DFT results

clean Si(100)-p(2×2) with buckled dimers, N atom (bonded to H and 2 Si, and to Si of the surface) of intact adsorbed SiMe3(NHSiMe3), coverage 0.85 × 10¹⁴ cm⁻² | r2SCAN on r2SCAN+rVV10 geometries (remark: at best metastable, as a reacted form is lower) | net Bader charge of the nitrogen atom in the ground state: -2.02 e | QTAIM charge of N in the presence of the core hole, including the hole's charge: -1.65 e | number of electrons gained by the adsorbate on core-hole formation from Bader analysis, which overestimates the charge transfer: 0.25
monolayer h-BN, reaction HfCl4 → HfCl3* + Cl* (dissociative adsorption), simulation cell of area 1.35 nm² | transition-state theory on rev-vdW-DF2//r2SCAN+rVV10 (remark: r2SCAN+rVV10 missed its lab check on barriers; the saddle may be that of another motion) | log10 of the rate constant (s⁻¹) for reaction from the adsorbed state at 300 °C: -11.0 | log10 of the rate constant (s⁻¹) for reaction from the adsorbed state at 400 °C: -7.7